DFT results

crystal, space group, case, theory, remark, result
ordered Ta0.5Nb0.5Mo2P3, "P-6m2, #187", "substitutional As impurity at the P site (AsP) (next to 3 Mo and 3 Ta), 1 of 18 replaced", HSE, -, density of states within about 0.4 eV of the Fermi level 0.364 states/eV per atom
ScPdSn, "P-62c, #190", "neutral vacant Sn site (VSn), 36-atom supercell", r²SCAN, -, density of states within about 0.4 eV of the Fermi level 0.462 states/eV per atom
Zn5NiSe8, "F-43m, #216", -, PBEsol+DMFT, -, largest lasting moment of a d shell in the paramagnet 0.216 μB; largest instantaneous moment of a d shell 1.130 μB; mass enhancement of the quasiparticles 1.101
Mg3Cd3SSe5, "Cm, #8", -, SevenNet-0 (machine-learned potential), -, transverse speed of sound in a polycrystal 1.947 km/s; elastic Debye temperature 215.0 K
Mg4LaY, "F-43m, #216", "substitutional In impurity at the Mg site (InMg), 1 of 32 replaced", r²SCAN+SOC, doubtful: it includes the strain energy of another functional's geometry, substitution energy -1.00 eV
Zn3S2Te, "Imm2, #44", "neutral vacant Te site (VTe), 30 atoms per supercell, pure elements as reference", GGA-PBEsol, -, defect formation energy 2.43 eV
VPd9Sn2, "P4/mmm, #123", "substitutional In impurity at the Sn site (In_Sn), 1 of 4 replaced", PBEsol+DMFT, -, largest lasting moment of a d shell in the paramagnet 1.466 μB; largest instantaneous moment of a d shell 2.317 μB
Ge7Si, Pm, "Al substituting for Ge (site 7 of 7), 1 in 28", GGA-PBEsol, -, substitution energy 0.33 eV